Computed values

Compound	Theory	Remark	Directional harmonic mean hole mass ⟨1/m<sub>h</sub>*⟩⁻¹ [m_e]
ilmenite-type CaSnO<sub>3</sub>	PBE+D3(BJ)	doubtful	2.371